First-principles data

zinc blende silicon carbide, F<sub>C</sub> center, charge +3, no free-carrier scattering, 1e20 defects/cm³ | HSE06 (partly with r²SCAN force constants) + T-matrix and Boltzmann transport (remark: the same calculation in r2SCAN missed its lab check on dopants that give free carriers; rough, as a distortion around the defect is nearly unstable) | lattice thermal conductivity at 300 K with defect scattering from the mass difference only 520 W m⁻¹ K⁻¹